| crystal | space group | system | theory | remark | result |
|---|---|---|---|---|---|
| cadmium(II) iodide | - | bromine dopant on an iodine site in a sheet, site fraction 1/24 | r²SCAN | - | ionization potential (IP) 6.69 eV |
| Ba3SrPt4Te4 | C2/m | - | r²SCAN | - | density 8.673 g cm⁻³; average nearest-neighbour interatomic distance 2.951 Å; length of lattice vector a 19.98 Å; unit cell dimension b 4.656 Å; lattice parameter c 8.053 Å; β angle of the conventional unit cell 113.8 ° |
| PbFe<sub>2</sub>HfO<sub>6</sub> | Pmn2<sub>1</sub> | - | HSE | not the ground state | largest atomic spin magnetic moment 4.171 μB |
| Nb4GaSb2 | I4/mcm | (101) surface, 6.7 Å film | HSE | - | computed E<sub>gap</sub> 0.00 eV |
| ScCuB | Cmcm | (100) surface, 6.8 Å film | r²SCAN+D3(BJ)-ATM | - | computed E<sub>gap</sub> 0.00 eV |
| PtAu | P4/nmm | (101)-oriented surface, 10.6-Å-thick slab | WC | - | DOS near E<sub>F</sub> (about ±0.2 eV) 0.819 states/eV per atom |
| Nb<sub>3</sub>VS<sub>6</sub> | P6<sub>3</sub>22 | - | r²SCAN | - | DOS near E<sub>F</sub> (about ±0.4 eV) 0.121 states/eV per atom; spin polarization near E<sub>F</sub> 74.75 %; largest atomic spin magnetic moment 1.916 μB |
| HfGeN<sub>2</sub>O | Cc | (010)-oriented surface, 6.2-Å-thick slab | SG4 | doubtful: it includes the strain energy of another functional's geometry | surface formation energy 1.21 J/m2 |
| Ba<sub>3</sub>Mg<sub>3</sub>In<sub>2</sub>Ga | P-62m | - | r²SCAN | - | DOS near E<sub>F</sub> (about ±0.4 eV) 0.830 states/eV per atom |
| MnTa<sub>2</sub>F<sub>12</sub> | - | neutral fluorine vacancy defect (site 6 of 6) in a sheet, 30 atoms/cell | GGA-PBEsol | - | ionization potential (IP) 5.25 eV |
| MgTiSiO<sub>5</sub> | P1 | copper dopant on a magnesium site (site 2 of 2), site fraction 1/4 | GGA-PBEsol | - | length of lattice vector a 5.135 Å; unit cell dimension b 5.369 Å; lattice parameter c 7.019 Å; ⟨d<sub>NN</sub>⟩ (dopant site, 5-fold coordination) 2.084 Å; per-atom volume change ΔV/V<sub>0</sub> -0.154 % |
| tin ditelluride | P6<sub>3</sub>mc | bismuth dopant on a tin site, site fraction 1/8 | r²SCAN+D3(BJ) | - | ΔE<sub>sub</sub> 0.33 eV |